Calculated properties

r²SCAN ΔSCF on r²SCAN+rVV10 geometries gives an O atom (in H5O3Si2; bonded to 2 O) of the adsorbed product of the step O-SiH2(SiH3)* + O3 → O-SiH(SiH3)(OOOH)* (earlier: Si3H8 binds at O-H and loses SiH3 as SiH4) on α-cristobalite SiO$_{2}$ (101) with silanol number α$_{OH}$ = 4.9 nm⁻² (single silanols) (coverage 0.61 × 10¹⁴ cm⁻²) (remark: not checked against measurements; the product may have lower forms) an initial-state part of the O 1s shift (relative to O bonded to 2 O in gaseous O3) of -4.49 eV. r²SCAN ΔSCF on r²SCAN+rVV10 geometries gives an O atom (in C12H10Co2O6; bonded to C; one of 4 alike) of reacted dicobalt hexacarbonyl tert-butylacetylene (rearranged) on bare m-ZrO$_{2}$($\bar{1}$11) surface (coverage 0.75 × 10¹⁴ cm⁻²) (remark: not checked against measurements; other products may be lower) an initial-state part of the O 1s shift (relative to O bonded to C in gaseous CCTBA) of 0.62 eV.